DFT results

Within r2SCAN+rVV10, TiO₂(101) [I4₁/amd]/SrMg₂N₂(0001) [P3̄m1] is found to have a work of separation of 1.30 J/m², a shortest distance across of 1.74 Å and an interface dipole of 1.45 eV. NiTe₂(0001) [P3̄m1]/Mg₄Ta₂O₉(0001) [P3̄c1] was studied in r2SCAN+rVV10, where its shortest distance across equals 2.98 Å and its interface dipole equals 0.16 eV. the fluorite-structured SrF₂(111)/Al₃Sc(111) interface was studied in r2SCAN+rVV10 with HSE06 band edges, where its electron barrier equals 2.35 eV. Fdd2 Ba3P4(010) on Pna21 MgSiN2(100) was studied in r2SCAN+rVV10, where its work of separation equals 1.06 J/m², its shortest distance across equals 1.75 Å and its interface dipole equals -0.96 eV. Ag₂GeS₃(100) [Cmc2₁]/Cs₂O(0001) [R3̄m] was studied in r2SCAN+rVV10, where its work of separation equals 0.39 J/m², its shortest distance across equals 3.47 Å and its interface dipole equals 2.76 eV. Within r2SCAN+rVV10, Sn(100) [I4₁/amd]/InN(112̄0) [P6₃mc] (remark: this method failed a lab check: work of separation) is found to have a work of separation of 1.60 J/m². Within r2SCAN+rVV10, Zr₉S₂(001) [I4₁/amd]/CdS(112̄0) [P6₃mc] is found to have a shortest distance across of 2.52 Å and an interface dipole of -0.79 eV. oxygen replacing nitrogen at the TiN(111)-on-GaN(101̄0) interface (0.76×10¹⁴ per cm²) was studied in r2SCAN (remark: an idealized interface; this method failed its lab check on Si and Ge), where its shift of the electron barrier (doped less clean) equals -0.01 eV.